First-principles data

[r²SCAN] Rh1 Se6 Ti3 [#162], (2-1-12) surface: adsorption energy of intact H2 (r²SCAN) = -0.44 eV
[r²SCAN] Sr-åkermanite (Sr2MgSi2O7), (101) surface: valence band maximum below the vacuum level = 5.45 eV
[the study of doping limits (r2SCAN, against HSE06's band edges)] B1 Ga3 O6 [#62]: lowest Fermi level attainable by p-type doping, referenced to the VBM = 0.88 eV, n-type Fermi-level pinning position below the conduction band edge = 0.50 eV
[r²SCAN] Bi4 C3 Pb2 Zr6 [#12]: magnetization M = 0.00 Bohr magnetons per atom
[r2SCAN+rVV10] Al2 Cu1 N4 P1 [#121]: bulk modulus = 222 GPa
[r²SCAN] Cr4 N5 Zr1 [#87]: maximum on-site magnetic moment = 2.38 Bohr magnetons, saturation magnetization = 0.00 T, absolute DOS spin polarization at E_F = 0.00 %, energetic preference for ferromagnetism over the lowest-lying alternative ordering = -45 meV per magnetic atom
[HSE] Be1 Cd1 S2 [#33]: calculated band gap = 3.60 eV
[HSE] Hf2 O10 Sn3 [#65]: calculated minimum direct energy gap = 3.35 eV, calculated energy gap including spin-orbit interaction = 3.35 eV, mass per unit volume = 7.89 g/cc, formation energy with respect to competing phases = 16 meV atom⁻¹
[RPBE] δ1-MoN, (0001) surface, slab: large: DFT-RPBE adsorption energy E_ads of H = -0.51 eV, DFT-RPBE adsorption energy E_ads of N = -0.99 eV, difference in energy of adsorption (H minus N) at the GGA-RPBE level = 0.49 eV
[r²SCAN] AlTeI [Pnma]: volume per atom = 37.5 A^3/atom
[r²SCAN] Hf5FeSb2 [I4/mcm]: formation enthalpy = -0.44 eV/atom
[r²SCAN] B9 Pt2 Ti4 [#156]: formation enthalpy = -0.88 eV/atom
[r²SCAN] C1 Si3 Ta2 Zr3 [#193], (21-30) surface: surface energy γ = 2.39 J/m^2
[r2SCAN+rVV10] As2 Ge5 Pt1 [#2], (012) surface: surface energy γ = 1.16 J/m^2
[r2SCAN+rVV10] O4 Tl2 U1 [#64], (010) surface: valence band maximum below the vacuum level = 5.37 eV
[r2SCAN+rVV10] Mg1 Sc2 Te4 [#166]: magnetization M = 0.00 Bohr magnetons per atom